Formula, Case, Theory, Remark, Result
clean Ru(0001) surface, "tetrakis(dimethylamido)hafnium adsorbed on a full inhibitor layer of bis(dimethylamino)dimethylsilane (bound by SiMe2(NMe2)2 → SiC6H17N2* + ½ H2; 1.9 per nm²), less one molecule per cell,, surface cell area 1.57 nm²", transition-state theory on rev-vdW-DF2//r2SCAN+rVV10, not checked against measurements; with estimated vibrations, Arrhenius activation energy of molecular desorption (250 °C) 0.90 eV; log10 of the rate constant of molecular desorption in s⁻¹ (150 °C) 8.4; log10 of the rate constant of molecular desorption in s⁻¹ (250 °C) 10.5; log10 of the rate constant of molecular desorption in s⁻¹ (350 °C) 11.8
β-Si3N4(0001) with 6.0 OH and 6.0 NH per nm², "(1,3-cyclohexadiene)(p-cymene)ruthenium adsorbed, 1.50 nm² cell", transition-state theory on HSE06-D3(BJ)//r2SCAN+rVV10, not checked against measurements; the slab has a lower form, Arrhenius activation energy of molecular desorption (250 °C) 0.79 eV; log10 of the rate constant of molecular desorption in s⁻¹ (150 °C) 9.1; log10 of the rate constant of molecular desorption in s⁻¹ (250 °C) 10.9; log10 of the rate constant of molecular desorption in s⁻¹ (350 °C) 12.1; log10 of the rate constant of molecular desorption in s⁻¹ (450 °C) 13.0
bare W(110), "pentakis(dimethylamido)tantalum adsorbed on a full inhibitor layer of acetylacetone (enol) (bound by Hacac → C5H7O2* + ½ H2; 2.7 per nm²), less one molecule per cell,, 1.48 nm² cell", transition-state theory on rev-vdW-DF2//r2SCAN+rVV10, not checked against measurements; with estimated vibrations, Arrhenius activation energy of molecular desorption (250 °C) 0.79 eV; log10 of the rate constant of molecular desorption in s⁻¹ (150 °C) 10.2; log10 of the rate constant of molecular desorption in s⁻¹ (250 °C) 12.0
clean Mo(110) surface, "MoO2Cl2 adsorbed on a full inhibitor layer of isopropanol (bound by iPrOH → C3H7O* + ½ H2; 3.9 per nm²), less one molecule per cell,, surface cell area 1.54 nm²", transition-state theory on optB88-vdW//r2SCAN+rVV10, "not checked against measurements; the inhibitors move aside, over an unknown barrier; with estimated vibrations", Arrhenius activation energy of molecular desorption (400 °C) 3.98 eV; log10 of the rate constant of molecular desorption in s⁻¹ (250 °C) -20.2; log10 of the rate constant of molecular desorption in s⁻¹ (400 °C) -11.6; log10 of the rate constant of molecular desorption in s⁻¹ (550 °C) -6.2
"model SiOCH: methylated a-SiO2, 2.8 Si-CH3 nm⁻², 1.4 OH nm⁻²", "RuO4 adsorbed on a full inhibitor layer of octylphosphonic acid (bound by OctPO3H2 + OH* → PC8H18O3* + H2O; 0.7 per nm²), surface cell area 1.45 nm²", transition-state theory on ωB97M-V//r2SCAN+rVV10, not checked against measurements; one patch of a glass that a learned potential made; the slab may have a lower form; with estimated vibrations, Arrhenius activation energy of molecular desorption (250 °C) 0.38 eV; log10 of the rate constant of molecular desorption in s⁻¹ (150 °C) 10.9; log10 of the rate constant of molecular desorption in s⁻¹ (250 °C) 11.8; log10 of the rate constant of molecular desorption in s⁻¹ (350 °C) 12.3
amorphous HfO2 surface with an OH density of 6.7 nm⁻², "(1-ethyl-1,4-cyclohexadiene)(ethylbenzene)ruthenium adsorbed, surface cell area 1.19 nm²", transition-state theory on HSE06-D3(BJ)//r2SCAN+rVV10, not checked against measurements; crowded by its periodic images; one patch of a glass that a learned potential made, Arrhenius activation energy of molecular desorption (250 °C) 1.52 eV; log10 of the rate constant of molecular desorption in s⁻¹ (150 °C) 0.7; log10 of the rate constant of molecular desorption in s⁻¹ (250 °C) 4.2; log10 of the rate constant of molecular desorption in s⁻¹ (350 °C) 6.5; log10 of the rate constant of molecular desorption in s⁻¹ (450 °C) 8.2
amorphous Al2O3 surface with an OH density of 7.2 nm⁻², "Mo(CO)6 adsorbed on a full inhibitor layer of HCOOH (bound by HCOOH + OH* → CHO2* + H2O; 4.5 per nm²), surface cell area 1.11 nm²", transition-state theory on optB88-vdW//r2SCAN+rVV10, not checked against measurements; one patch of a glass that a learned potential made; the slab has a lower form; with estimated vibrations, Arrhenius activation energy of molecular desorption (250 °C) 0.64 eV; log10 of the rate constant of molecular desorption in s⁻¹ (150 °C) 8.8; log10 of the rate constant of molecular desorption in s⁻¹ (250 °C) 10.3; log10 of the rate constant of molecular desorption in s⁻¹ (350 °C) 11.3
bare TiN(100), "WCl5 adsorbed on a full inhibitor layer of butanethiol (bound by BuSH → C4H9S* + ½ H2; 5.6 per nm²), 1.78 nm² cell", transition-state theory on optB88-vdW//r2SCAN+rVV10, not checked against measurements; the reference layer relaxed to a lower form; with estimated vibrations, Arrhenius activation energy of molecular desorption (400 °C) 0.59 eV; log10 of the rate constant of molecular desorption in s⁻¹ (250 °C) 11.2; log10 of the rate constant of molecular desorption in s⁻¹ (400 °C) 12.6
amorphous Ta2O5 surface with an OH density of 4.7 nm⁻², "bis(cyclopentadienyl)ruthenium adsorbed, surface cell area 1.27 nm²", transition-state theory on rev-vdW-DF2//r2SCAN+rVV10, not checked against measurements; one patch of a glass that a learned potential made; the slab has a lower form, Arrhenius activation energy of molecular desorption (250 °C) 0.84 eV; log10 of the rate constant of molecular desorption in s⁻¹ (150 °C) 6.7; log10 of the rate constant of molecular desorption in s⁻¹ (250 °C) 8.6; log10 of the rate constant of molecular desorption in s⁻¹ (350 °C) 9.9; log10 of the rate constant of molecular desorption in s⁻¹ (450 °C) 10.8
amorphous TiO2 surface with an OH density of 4.1 nm⁻², "H2O adsorbed on a full inhibitor layer of (dimethylamino)trimethylsilane (bound by SiMe3(NMe2) + H* → SiC3H9* + C2H7N; 3.4 per nm²), surface cell area 1.46 nm²", transition-state theory on HSE06-D3(BJ)//r2SCAN+rVV10, r2SCAN+rVV10 missed its lab check on layers' densities and losses; one patch of a glass that a learned potential made, Arrhenius activation energy of molecular desorption (250 °C) 0.27 eV; log10 of the rate constant of molecular desorption in s⁻¹ (150 °C) 11.8; log10 of the rate constant of molecular desorption in s⁻¹ (250 °C) 12.4; log10 of the rate constant of molecular desorption in s⁻¹ (350 °C) 12.9; log10 of the rate constant of molecular desorption in s⁻¹ (450 °C) 13.1
clean Cu(111) surface, "butanoic acid adsorbed, surface cell area 0.88 nm²", transition-state theory on optB88-vdW//r2SCAN+rVV10, not checked against measurements, Arrhenius activation energy of molecular desorption (250 °C) 0.61 eV; log10 of the rate constant of molecular desorption in s⁻¹ (150 °C) 9.5; log10 of the rate constant of molecular desorption in s⁻¹ (250 °C) 10.9; log10 of the rate constant of molecular desorption in s⁻¹ (350 °C) 11.9; log10 of the rate constant of molecular desorption in s⁻¹ (450 °C) 12.5